Computed values

crystal  symmetry  functional  remark  ΔE_f [eV per atom]
TiSiCSn  R3m  TM  -  0.50
SrN3Cl  P21/m  hybrid DFT (HSE06)  -  -0.86
ordered Hg₀.₈Mg₀.₂S  R3m  DFT (PBEsol)  -  -0.44
TlSbTeO₆  P312  hybrid DFT (HSE06)  -  -1.11
GaAl4P5  I-4  PET-MAD-S 1.6 (machine-learned potential)  -  -0.69
BeZnS₂  Pmn2₁  SevenNet-l3i5 (machine-learned potential)  -  -0.92
AlGaNb₂O₈  Cm  DFT (r2SCAN)  -  -2.83
Tl2LiAgThO4  Cm  DFT-LDA  doubtful: it includes the strain energy of another functional's geometry  -1.91
NaLi3ZrSe4  P-43m  DFT (PBEsol)  -  -1.18
KScPo₂  P6₃/mmc  MS2  doubtful: it includes the strain energy of another functional's geometry  -1.00
CuPt-ordered InAs₀.₅Sb₀.₅  R3m  DFT (PBEsol)  -  -0.11
Tl₄AsBi₃  P4̄3m  OFR2  -  0.19
CsNaZnS₂  C2/c  optPBE-vdW  -  -1.19
Zr₃TaC  Pm3̄m  hybrid DFT (HSE06)  -  -0.22
Ca₂MgN₆C₆O₆  R3̄  LAK  doubtful: it includes the strain energy of another functional's geometry  -1.35
Ge₄S₃Se₃Te₂  P3m1  hybrid DFT (HSE06)  doubtful: it includes the strain energy of another functional's geometry  -0.01